First-principles data

r²SCAN predicts that tetragonal SrNiAl4Si2 (strontium nickel aluminum silicide) (P4/mmm) has a mean Bader charge (Sr) of 1.32 e, a mean Bader charge (Ni) of -3.77 e, a mean Bader charge (Al) of 1.63 e and a mean Bader charge (Si) of -2.03 e. r²SCAN predicts that monoclinic PtSiBi (C2/m) has a mean Bader charge (Pt) of -1.55 e, a mean Bader charge (Si) of 1.12 e and a mean Bader charge (Bi) of 0.43 e. r²SCAN gives tetragonal TaVW6 intermetallic (P4/mmm) a mean Bader charge (Ta) of 0.79 e, a mean Bader charge (V) of 0.86 e and a mean Bader charge (W) of -0.27 e. r²SCAN+rVV10 gives triclinic C13H15N3O5 (P-1) a mean Bader charge (C) of 0.40 e, a mean Bader charge (H) of 0.34 e, a mean Bader charge (O) of -1.25 e and a mean Bader charge (N) of -1.33 e. r²SCAN gives trigonal TiVAs2 (titanium vanadium arsenide) (P-3m1) a mean Bader charge (Ti) of 1.48 e, a mean Bader charge (V) of 1.15 e and a mean Bader charge (As) of -1.31 e. r²SCAN gives orthorhombic BaNi2Ga2 intermetallic (Fddd) a mean Bader charge (Ba) of 1.27 e, a mean Bader charge (Ni) of -0.51 e and a mean Bader charge (Ga) of -0.12 e. r²SCAN predicts that LaAgAu (Pmma) has a mean Bader charge (La) of 1.58 e, a mean Bader charge (Ag) of -0.58 e and a mean Bader charge (Au) of -1.00 e. r²SCAN+rVV10 gives K2RuBr6 (C2/m) a mean Bader charge (K) of 0.87 e, a mean Bader charge (Ru) of 1.10 e and a mean Bader charge (Br) of -0.47 e. r²SCAN predicts that tetragonal LaMo2Ge2C (P4/mmm) has a mean Bader charge (La) of 1.55 e, a mean Bader charge (Mo) of 0.71 e, a mean Bader charge (Ge) of -0.74 e and a mean Bader charge (C) of -1.50 e. r²SCAN gives tetragonal CaNiAgGe (calcium nickel silver germanide) (P4/nmm) a mean Bader charge (Ca) of 1.39 e, a mean Bader charge (Ni) of -0.32 e, a mean Bader charge (Ag) of -0.44 e and a mean Bader charge (Ge) of -0.63 e. r²SCAN+U predicts that Eu2Mn(BO3)2 (C2/m) has a mean Bader charge (Eu) of 1.62 e, a mean Bader charge (Mn) of 1.55 e, a mean Bader charge (B) of 2.39 e and a mean Bader charge (O) of -1.59 e. r²SCAN+U gives rhombohedral Mn2Sn(PO4)3 (R-3c) a mean Bader charge (Mn) of 1.79 e, a mean Bader charge (Sn) of 2.67 e, a mean Bader charge (P) of 3.89 e and a mean Bader charge (O) of -1.49 e.